Calculated properties

HSE12 predicts that tetragonal MnPd3Al4 (P4/mmm, #123) has an average DOS within approximately ±0.2 eV of the Fermi level of 0.255 states/eV per atom, a spin polarization P close to the Fermi level of -10.13 % and a maximum spin magnetic moment on a single atom of 3.637 Bohr magnetons.
r2SCAN predicts that the point defect Va_Te^0 (next to 3 Hf) in a sheet of Hf2NbTe6 (27-atom supercell) has an average DOS within approximately ±0.4 eV of the Fermi level of 0.363 states/eV per atom.
HISS+SOC predicts that monoclinic ZrS2I2 (C2/m, #12) has a calculated minimum direct band gap of 2.509 eV and a harmonic average of the effective mass of holes over crystal directions of 0.873 m_0.
HISS+SOC gives the (0 0 1) face of monoclinic CuIn2Sb2 (P2_1/c, #14) (11.2 Å thick film) (remark: doubtful: it includes the strain energy of another functional's geometry) an E_surf of 0.4 J m⁻².